Tin-site antimony (SbSn) in ordered Ge0.5SiSn0.5C (P63mc, No. 186) (site fraction 1/8) was studied in N12, where its N(E) within ~0.4 eV of E_F equals 0.178 states/eV per atom. Chromium-site titanium (TiCr) (site 2 of 2) in chromium aluminum carbide (R3m, No. 160) (site fraction 1/14) was studied in HSE06, where its N(E) within ~0.4 eV of E_F equals 0.401 states/eV per atom. Within r²SCAN, tantalum-site zirconium (ZrTa) (3-fold site) in tantalum niobium nitride Ta2NbN3 (P-6, No. 174) (site fraction 1/12) is found to have a N(E) within ~0.4 eV of E_F of 0.090 states/eV per atom. Au4GeBi2 (P21/m) was studied in mTASK, where its N(E) within ~0.4 eV of E_F equals 0.349 states/eV per atom. The neutral nitrogen vacancy (VN) (next to 3 Al and 1 Ga) in AlGa2N2P (P3m1, No. 156) (24-atom simulation cell) was studied in r²SCAN, where its N(E) within ~0.4 eV of E_F equals 0.158 states/eV per atom. A neutral indium antisite on the strontium site (InSr) (13-fold site) in Sr-Ag-In compound Sr6AgIn (C2/m, No. 12) (32-atom simulation cell) was studied in r2SCAN+SOC, where its N(E) within ~0.4 eV of E_F equals 0.899 states/eV per atom. A neutral H interstitial in Ba2Pd6BAs (C2/m) (30-atom cell) was studied in PBEsol, where its N(E) within ~0.4 eV of E_F equals 0.488 states/eV per atom. the calcium nickel silver carbide Ca2NiAgC (P4/mmm, No. 123) was studied in optPBE-vdW, where its N(E) within ~0.4 eV of E_F equals 0.397 states/eV per atom. Within HSE06, a neutral Al-on-Ir antisite in Ti2IrNiCu2Al2 (P-4m2) (32-atom cell) is found to have a N(E) within ~0.4 eV of E_F of 0.301 states/eV per atom. the hafnium tantalum titanium selenide HfTaTi2Se8 (C2/m, No. 12) was studied in rev-vdW-DF2, where its N(E) within ~0.4 eV of E_F equals 0.435 states/eV per atom. The neutral manganese vacancy (VMn) in Hf-Mn-Ir compound Hf2MnIr (Fm-3m, No. 225) (32-atom simulation cell) was studied in HISS, where its N(E) within ~0.4 eV of E_F equals 0.163 states/eV per atom. Within HSE06, the tantalum titanium aluminum carbide Ta11TiAl3C9 (Cm, No. 8) (pair in the far arrangement) is found to have a N(E) within ~0.4 eV of E_F of 0.241 states/eV per atom. Mg2NiGa3 (Cmcm) was studied in HSE06, where its N(E) within ~0.4 eV of E_F equals 0.267 states/eV per atom. The neutral strontium vacancy (VSr) (4-fold site) in Sr-Cu compound Sr5Cu3 (Fmmm, No. 69) (32-atom simulation cell) was studied in PBEsol (remark: doubtful: it relaxed to a cell whose proportions differ from the given one's by over 8%), where its N(E) within ~0.4 eV of E_F equals 0.688 states/eV per atom. Within PBEsol, the Ta-Ru-Co-Al compound TaRuCoAl (F-43m, No. 216) is found to have a N(E) within ~0.4 eV of E_F of 0.607 states/eV per atom, a spin polarization P close to the Fermi level of 36.62 % and a largest atomic spin magnetic moment of 0.779 μ_B. Cobalt-site copper (CuCo) in Mn-Co-Al compound MnCo2Al (Fm-3m, No. 225) (6.25% Cu substitution) was studied in PBEsol, where its N(E) within ~0.4 eV of E_F equals 0.597 states/eV per atom, its spin polarization P close to the Fermi level equals 52.97 %, its M_tot per cell equals 33.85 μ_B and its largest atomic spin magnetic moment equals 2.702 μ_B.